Simulation summary

Formula, Space group, Theory, Remark, Result
Ta2AsPO10, P-4m2, DFT-PBEsol, -, CBM effective mass 0.76 m_0
Tl4As3Bi, P-43m, DFT-HSE06, -, Poisson's ratio from the Hill-averaged bulk and shear moduli 0.303; polycrystalline longitudinal sound velocity 2.912 km/s; polycrystalline transverse sound velocity 1.548 km/s; elastic Debye temperature θ_D 160.7 K
HgBeC4N4S4, I-4, DFT-PBEsol, without LO-TO splitting, highest-frequency Γ mode without LO–TO splitting 2192 cm⁻¹
AgAlS2, R3m, RPA@r2SCAN, -, ΔE (vs. R-3m phase) 29.93 meV per atom
Bi2O2Se, I4/mmm, DFT-HSE06, -, theoretical electronic band gap 1.13 eV
SrSiN2, Cmce, LAK, doubtful: it includes the strain energy of another functional's geometry, heat of formation -1.36 eV/atom
PbZn3TeSe2S, Pm, DFT-HSE06, -, ρ_calc 5.650 g/cm3; mean nearest-neighbour (NN) spacing 2.496 Å; lattice parameter a 6.117 Å; unit-cell edge length b 4.142 Å; lattice constant c 8.429 Å; angle between the a and c axes of the conventional cell 97.25 °
BaRh2As, R-3m, MACE-MPA-0 (machine-learned potential), without LO-TO splitting, highest-frequency Γ mode without LO–TO splitting 217 cm⁻¹